DFT results

SevenNet-0 (machine-learned potential) predicts that AgMg2 in #139 (remark: without LO-TO splitting) has an ω_max(Γ) of 233 cm^-1.
PBE+D3(BJ) gives a sheet of HfPtSSe3 in Cm (4 layers) a cleavage energy Ecl of 0.51 J m-2.
PBEsol+D3(BJ) gives the (001) alpha-cristobalite germanium dioxide surface (7.2 Å thick) (remark: doubtful: it includes the strain energy of another functional's geometry) a surface energy of 1.68 J m-2.
DFT (r2SCAN) gives a neutral strontium self-interstitial in ordered Ba0.5Sr0.5HfO3 in #65 (simulation box of 30 atoms) a maximum host-atom displacement Δr_max of 1.226 Å.